CdHgZnSe₃ [Imm2] by LDA (remark: without LO-TO splitting) => highest Γ-point phonon frequency 211 cm⁻¹